First-principles data

Ir(CH3C(O)CC(CH3)O)(C2H4)2 adsorbed on Ir(211)
functional: rev-vdW-DF2
remark: this method missed its lab check
formation energy referenced to solid Ir and gas-phase CH4, H2O and H2: 6.43 eV

CH3C(C)CH2* -> CH3C(C)CH* + H* on γ-TiAl(110) with Al termination
functional: RPBE//rev-vdW-DF2
energy barrier for the surface reaction from the adsorbed initial state: 0.93 eV

Q³ α-cristobalite SiO2(101) surface (4.9 SiOH nm⁻²), band of the O-H stretch of OH bonded to Si (one mode per cell) at the reacting site after the step O-H* + Mo(NtBu)2(NMe2)2 → O-Mo(NtBu)2(NMe2)* + HNMe2, 1.6 nm² cell
functional: PBEsol
remark: not checked against measurements; the product may have lower forms
I_IR per cell (E ⊥ surface): 1.0 km/mol

gas-phase reaction MoO2Br2 + Si(OSiH3)3 → MoO2Br + SiBr(OSiH3)3, second reactant: a molecular model of an E′ centre, which is a threefold Si with an unpaired electron; surface modeled: silica
functional: PBE0-D3(BJ)//ωB97X-D3(BJ)
remark: not checked against measurements; part of the path wasn't followed, so the barrier may be higher
transition-state enthalpy at 298 K (relative to the separated reactants, doublet path): -25.9 kJ/mol